monoclinic TiTaSiGe (space group Pm) was studied in SevenNet-0 (machine-learned potential), where its volume per atom equals 15.7 A^3/atom.